With DFT-HSE06, we obtain for Rb2K2SeS [Pmn21] (-1% biaxial strain in the (010) plane) a theoretical E_g of 3.08 eV.
With DFT-r2SCAN, we obtain for Ge3Si2C [P3m1] a cell parameter a of 3.718 Å, a cell length c of 9.111 Å, a ρ of 4.355 g/cm^3, an average nearest-neighbor distance ⟨d_NN⟩ of 2.163 Å, a smallest first-neighbour distance of germanium of 2.232 Å and a maximum distance from Ge to its first-shell neighbors of 2.431 Å.
Calculations on CaF2-type CoSi2 with PBEsol+DMFT yield a largest local d moment surviving at long times in the paramagnet of 0.000 μ_B, a largest instantaneous d-electron local moment of 1.273 μ_B and a quasiparticle mass renormalisation of 1.106.
Calculations on RePt3 [No. 139] with DFT-PBEsol yield a resistivity ρ at 300 K of 10.1 uOhm cm.
With DFT-HSE06, we obtain for NbIr2Cu [P4/mmm] (remark: without LO-TO splitting) an ω_max(Γ) of 212 cm^-1.
Calculations on ZnP2 [No. 194] with DFT-HSE06 (remark: doubtful) yield an average DOS within approximately ±0.2 eV of the Fermi level of 0.303 states/eV per atom.
With DFT (LDA), we obtain for Na2Mg2AsBi [No. 99] (remark: doubtful) a reciprocal of the direction-averaged inverse hole effective mass of 0.373 m0.
With DFT-PBEsol, we obtain for Ca3SnPb2Te6 [No. 12] a ΔE_f of -1.00 eV atom⁻¹.
With DFT-r2SCAN, we obtain for VMo2 [No. 139] an average volume per atom of 14.8 A^3/atom.
Calculations on NaAgSe [No. 216] with DFT-PBEsol yield an average volume per atom of 22.2 A^3/atom.
With r2SCAN+D3(BJ), we obtain for Sr2AuAs [R-3m] a theoretical lowest direct band-gap energy E_dir of 0.603 eV.
With DFT-r2SCAN, we obtain for InGaNAs [No. 160] (remark: without LO-TO splitting) an ω_max(Γ) of 574 cm^-1.
With r2SCAN+SOC, we obtain for Nb4Rh4Sn3Sb [P-43m] (+0.5% biaxial strain in the (111) plane) an average DOS within approximately ±0.4 eV of the Fermi level of 0.869 states/eV per atom, a strain energy E_s of 0.795 meV/atom and an average in-plane stress (σ_xx + σ_yy)/2 (tensile > 0) of 1.281 GPa.
With HSE12s+SOC, we obtain for W2MoSiC4 [P3m1] a theoretical E_g of 0.00 eV.
With vdW-DF2, we obtain for Ba2HFBr2 [P-4m2] a m_e* of 0.57 m0.
Calculations on W2N [P63/mmc] (+4.5% biaxial strain in the (10-10) plane) with DFT-HSE06 yield a theoretical E_g of 0.00 eV.